Calculated properties

orthorhombic K$_{2}$MgSn (Cmcm), non-spin-polarized / r2SCAN meta-GGA / energy of formation: -0.25 eV per atom
orthorhombic Li$_{3}$Mn$_{2}$(PO$_{4}$)$_{3}$ (Pna2$_{1}$) / r2SCAN+U (remark: the magnetic order is undecided) / net moment: 0.00 μB per atom
tetragonal NiRh$_{2}$O$_{4}$ / r2SCAN+U / density: 7.14 g/cm³
Cs2PdCl4 (P4/mmm) / r2SCAN+rVV10 / density: 3.39 g/cm³ / energy above competing phases: 8 meV/atom / cohesive energy: 3.30 eV/atom [lab value: density = 3.39 g/cm³ (tetragonal)]